linear response in PBEsol run on Nb4ZnZr3 (P4/mmm) finished: electron-phonon coupling strength = 0.93
linear response in r2SCAN run on Bi2Ti (Fddd) finished: electron-phonon coupling strength = 0.34
linear response in PBEsol run on Ti2NbGa (Cmcm) finished: electron-phonon coupling strength = 0.46
linear response in PBEsol run on Zr4N3H (Pm-3m) finished: electron-phonon coupling strength = 0.68
linear response in PBEsol run on AgBaBiIn2 (I4mm) finished: electron-phonon coupling strength = 0.59
linear response in PBEsol run on ScZn2Zr (Fm-3m) finished: electron-phonon coupling strength = 0.44
linear response in PBEsol run on B4LiTa (P6/mmm) finished: electron-phonon coupling strength = 0.19
linear response in PBEsol run on Ta2TiW (F-43m) finished: electron-phonon coupling strength = 1.06
linear response in PBEsol run on TlPb6S7 (R-3) finished: electron-phonon coupling strength = 0.71
linear response in PBEsol run on LaGaAl (P-6m2) finished: electron-phonon coupling strength = 0.52